First-principles data

r2SCAN+U run on MnMg2SbO6 in P1 finished: number of electrons in occupied 3d states per Mn atom = 4.9, occupied Mn 3d band center relative to the valence band maximum = -3.56 eV, number of electrons in occupied 5s states per Sb atom = 0.7, occupied Sb 5s band center relative to the valence band maximum = -8.66 eV, number of electrons in occupied 5p states per Sb atom = 1.1, occupied Sb 5p band center relative to the valence band maximum = -5.38 eV
r2SCAN+rVV10 run on NaH7S4O16 in P1 finished: number of electrons in occupied 1s states per H atom = 0.4, occupied H 1s band center relative to the valence band maximum = -8.34 eV, number of electrons in occupied 3p states per S atom = 1.3, occupied S 3p band center relative to the valence band maximum = -6.42 eV, number of electrons in occupied 2p states per O atom = 4.9, occupied O 2p band center relative to the valence band maximum = -3.06 eV
r2SCAN run on Nb14AgO36 in Immm finished: number of electrons in occupied 4d states per Ag atom = 9.6, normalized first moment of the occupied Ag 4d projected density of states about E_F = -2.60 eV, number of electrons in occupied 4d states per Nb atom = 2.5, normalized first moment of the occupied Nb 4d projected density of states about E_F = -3.76 eV, number of electrons in occupied 2p states per O atom = 4.8, normalized first moment of the occupied O 2p projected density of states about E_F = -2.51 eV
r2SCAN+rVV10 run on ZrPuRb2Te4 in P2/m finished: number of electrons in occupied 4p states per Rb atom = 6.0, normalized first moment of the occupied Rb 4p projected density of states about E_F = -12.51 eV, number of electrons in occupied 6d states per Pu atom = 2.1, number of electrons in occupied 5f states per Pu atom = 5.5, normalized first moment of the occupied Pu 5f projected density of states about E_F = -0.95 eV, number of electrons in occupied 4d states per Zr atom = 2.8
r2SCAN+rVV10 run on K2SrHfTe4 in P2/m finished: number of electrons in occupied 3p states per K atom = 6.0, occupied K 3p band center relative to the valence band maximum = -14.21 eV, number of electrons in occupied 5d states per Hf atom = 2.6, number of electrons in occupied 5s states per Te atom = 1.8, occupied Te 5s band center relative to the valence band maximum = -10.45 eV, number of electrons in occupied 5p states per Te atom = 5.0
r2SCAN run on InTa4SiC2 in P-6m2 finished: number of electrons in occupied 5d states per Ta atom = 4.0, normalized first moment of the occupied Ta 5d projected density of states about E_F = -3.63 eV, number of electrons in occupied 5s states per In atom = 1.1, normalized first moment of the occupied In 5s projected density of states about E_F = -6.38 eV, number of electrons in occupied 5p states per In atom = 2.2, normalized first moment of the occupied In 5p projected density of states about E_F = -3.74 eV
r2SCAN run on Bi4Au5Pd in I4 finished: number of electrons in occupied 4d states per Pd atom = 9.4, normalized first moment of the occupied Pd 4d projected density of states about E_F = -2.88 eV, number of electrons in occupied 5d states per Au atom = 9.7, normalized first moment of the occupied Au 5d projected density of states about E_F = -4.57 eV, number of electrons in occupied 6s states per Bi atom = 1.9, normalized first moment of the occupied Bi 6s projected density of states about E_F = -11.03 eV
r2SCAN run on Ag2Pd6S in Fm-3m finished: number of electrons in occupied 4d states per Pd atom = 9.3, normalized first moment of the occupied Pd 4d projected density of states about E_F = -2.78 eV, number of electrons in occupied 4d states per Ag atom = 9.9, normalized first moment of the occupied Ag 4d projected density of states about E_F = -3.95 eV, number of electrons in occupied 3p states per S atom = 4.1, normalized first moment of the occupied S 3p projected density of states about E_F = -7.10 eV
r2SCAN+rVV10 run on ZrPu3Rb4S8 in R-3m finished: number of electrons in occupied 3p states per S atom = 4.8, normalized first moment of the occupied S 3p projected density of states about E_F = -3.83 eV
r2SCAN+rVV10 run on TlNa2AsS4 in Pmn2_1 finished: number of electrons in occupied 3p states per S atom = 4.7, occupied S 3p band center relative to the valence band maximum = -1.82 eV
r2SCAN run on Bi2CaBa3O9 in P-3m1 finished: number of electrons in occupied 5p states per Ba atom = 5.9, occupied Ba 5p band center relative to the valence band maximum = -10.73 eV, number of electrons in occupied 6s states per Bi atom = 0.9, occupied Bi 6s band center relative to the valence band maximum = -8.37 eV, number of electrons in occupied 6p states per Bi atom = 1.1, occupied Bi 6p band center relative to the valence band maximum = -3.63 eV
r2SCAN+rVV10 run on IrCuRbBr6 in C2 finished: number of electrons in occupied 4p states per Br atom = 5.4, occupied Br 4p band center relative to the valence band maximum = -2.77 eV
r2SCAN+rVV10 run on Ba2AgS2I2 in I4/mmm finished: number of electrons in occupied 4d states per Ag atom = 9.6, normalized first moment of the occupied Ag 4d projected density of states about E_F = -4.20 eV, number of electrons in occupied 5p states per Ba atom = 6.0, normalized first moment of the occupied Ba 5p projected density of states about E_F = -12.64 eV, number of electrons in occupied 3p states per S atom = 5.1, normalized first moment of the occupied S 3p projected density of states about E_F = -2.06 eV
r2SCAN run on BaAu5Ga3 in Cmcm finished: number of electrons in occupied 4p states per Ga atom = 2.5, normalized first moment of the occupied Ga 4p projected density of states about E_F = -3.51 eV
r2SCAN run on Ga6NbHf in P4/mmm finished: number of electrons in occupied 4p states per Ga atom = 2.0, normalized first moment of the occupied Ga 4p projected density of states about E_F = -4.09 eV
r2SCAN run on SnCaN2 in Pna2_1 finished: number of electrons in occupied 5s states per Sn atom = 1.0, occupied Sn 5s band center relative to the valence band maximum = -7.82 eV, number of electrons in occupied 5p states per Sn atom = 1.2, occupied Sn 5p band center relative to the valence band maximum = -2.70 eV, number of electrons in occupied 2p states per N atom = 4.5, occupied N 2p band center relative to the valence band maximum = -1.49 eV
r2SCAN run on InY3O in I4/mmm finished: number of electrons in occupied 2p states per O atom = 4.9, normalized first moment of the occupied O 2p projected density of states about E_F = -6.24 eV
r2SCAN+rVV10 run on Bi2BaAs2 in R-3m finished: number of electrons in occupied 5p states per Ba atom = 6.0, normalized first moment of the occupied Ba 5p projected density of states about E_F = -14.13 eV, number of electrons in occupied 6s states per Bi atom = 1.9, normalized first moment of the occupied Bi 6s projected density of states about E_F = -11.23 eV, number of electrons in occupied 6p states per Bi atom = 2.9, normalized first moment of the occupied Bi 6p projected density of states about E_F = -3.40 eV
r2SCAN run on Ga3RhNi2Zr3 in P-62m finished: number of electrons in occupied 4s states per Ga atom = 1.1, normalized first moment of the occupied Ga 4s projected density of states about E_F = -6.99 eV, number of electrons in occupied 4p states per Ga atom = 2.4, normalized first moment of the occupied Ga 4p projected density of states about E_F = -2.80 eV
r2SCAN+U run on AcV3B4O12 in R3 finished: number of electrons in occupied 6d states per Ac atom = 1.0, occupied Ac 6d band center relative to the valence band maximum = -4.69 eV, number of electrons in occupied 5f states per Ac atom = 0.4, occupied Ac 5f band center relative to the valence band maximum = -4.25 eV, number of electrons in occupied 3d states per V atom = 3.1, occupied V 3d band center relative to the valence band maximum = -2.19 eV
r2SCAN+rVV10 run on Pb2Tl3SbS6 in C2/m finished: number of electrons in occupied 6s states per Tl atom = 1.8, occupied Tl 6s band center relative to the valence band maximum = -4.43 eV, number of electrons in occupied 6p states per Tl atom = 1.0, number of electrons in occupied 6s states per Pb atom = 1.9, occupied Pb 6s band center relative to the valence band maximum = -6.83 eV, number of electrons in occupied 6p states per Pb atom = 1.5
r2SCAN run on Tl3Ho5 in P6_3/mcm finished: number of electrons in occupied 5d states per Ho atom = 1.9, normalized first moment of the occupied Ho 5d projected density of states about E_F = -1.36 eV, number of electrons in occupied 6s states per Tl atom = 1.3, normalized first moment of the occupied Tl 6s projected density of states about E_F = -6.75 eV, number of electrons in occupied 6p states per Tl atom = 2.5, normalized first moment of the occupied Tl 6p projected density of states about E_F = -1.40 eV
r2SCAN run on Sn2Cu2Y in P2_1/m finished: number of electrons in occupied 5p states per Sn atom = 3.1, normalized first moment of the occupied Sn 5p projected density of states about E_F = -3.25 eV
r2SCAN+rVV10 run on C6H16CdN2O11 in C2/c finished: number of electrons in occupied 2p states per N atom = 3.6, occupied N 2p band center relative to the valence band maximum = -4.89 eV, number of electrons in occupied 1s states per H atom = 0.4, occupied H 1s band center relative to the valence band maximum = -6.26 eV, number of electrons in occupied 4d states per Cd atom = 10, occupied Cd 4d band center relative to the valence band maximum = -5.73 eV
r2SCAN run on Ga6In5 in C2/m finished: number of electrons in occupied 5s states per In atom = 1.2, normalized first moment of the occupied In 5s projected density of states about E_F = -4.74 eV, number of electrons in occupied 5p states per In atom = 1.6, normalized first moment of the occupied In 5p projected density of states about E_F = -3.83 eV, number of electrons in occupied 4s states per Ga atom = 1.2, normalized first moment of the occupied Ga 4s projected density of states about E_F = -5.68 eV
r2SCAN run on VHfB2 in Amm2 finished: number of electrons in occupied 5d states per Hf atom = 3.0, normalized first moment of the occupied Hf 5d projected density of states about E_F = -2.74 eV, number of electrons in occupied 3d states per V atom = 3.8, normalized first moment of the occupied V 3d projected density of states about E_F = -1.80 eV, number of electrons in occupied 2p states per B atom = 2.6, normalized first moment of the occupied B 2p projected density of states about E_F = -3.92 eV
r2SCAN run on Na2(H6TeO6)(SO4) in Cc finished: number of electrons in occupied 1s states per H atom = 0.3, occupied H 1s band center relative to the valence band maximum = -6.65 eV, number of electrons in occupied 5s states per Te atom = 0.8, occupied Te 5s band center relative to the valence band maximum = -10.87 eV, number of electrons in occupied 5p states per Te atom = 1.4, occupied Te 5p band center relative to the valence band maximum = -6.44 eV
r2SCAN run on PdIr3La2Ge4 in P-4m2 finished: number of electrons in occupied 4d states per Pd atom = 9.2, normalized first moment of the occupied Pd 4d projected density of states about E_F = -3.70 eV, number of electrons in occupied 4s states per Ge atom = 1.4, normalized first moment of the occupied Ge 4s projected density of states about E_F = -9.21 eV, number of electrons in occupied 4p states per Ge atom = 2.8, normalized first moment of the occupied Ge 4p projected density of states about E_F = -3.71 eV
r2SCAN run on PrRhZn in Pnma finished: number of electrons in occupied 5d states per Pr atom = 2.4, normalized first moment of the occupied Pr 5d projected density of states about E_F = -2.37 eV, number of electrons in occupied 4d states per Rh atom = 8.6, normalized first moment of the occupied Rh 4d projected density of states about E_F = -2.25 eV, number of electrons in occupied 3d states per Zn atom = 10, normalized first moment of the occupied Zn 3d projected density of states about E_F = -7.19 eV
r2SCAN run on AgGeO5As in C2/c finished: number of electrons in occupied 4d states per Ag atom = 9.9, occupied Ag 4d band center relative to the valence band maximum = -1.17 eV, number of electrons in occupied 4s states per Ge atom = 0.6, occupied Ge 4s band center relative to the valence band maximum = -9.59 eV, number of electrons in occupied 4p states per Ge atom = 1.0, occupied Ge 4p band center relative to the valence band maximum = -6.66 eV
r2SCAN+U run on Ba2Co(SeO3)2Cl2 in Pnnm finished: number of electrons in occupied 3p states per Cl atom = 5.7, occupied Cl 3p band center relative to the valence band maximum = -1.54 eV, number of electrons in occupied 2p states per O atom = 5.0, occupied O 2p band center relative to the valence band maximum = -2.81 eV
r2SCAN run on Sc2RuGa3 in P63/mmc finished: number of electrons in occupied 4p states per Ga atom = 2.4, normalized first moment of the occupied Ga 4p projected density of states about E_F = -3.40 eV